Within DFT-PBEsol, Re replacing Ru at the 1/3⟨11-20⟩(0001) edge dislocation in Ru (space group #194) (Burgers vector 1/3⟨11-20⟩, line along ⟨1-100⟩, glide plane (0001), one defect per 9.3 Å of line) is found to have a distance from Re to its nearest atom (in the bulk) of 2.63 Å and a Löwdin charge of Re (in the bulk) of 0.22 e. Within DFT-PBEsol, substitutional Re on the Cu site at the 1/2⟨110⟩ edge dislocation in Cu (space group #225) (Burgers vector 1/2⟨110⟩, line along ⟨112⟩, glide plane (111), one defect per 8.7 Å of line) is found to have a distance from Re to its nearest atom (in the bulk) of 2.55 Å and a Löwdin charge of Re (in the bulk) of -0.59 e.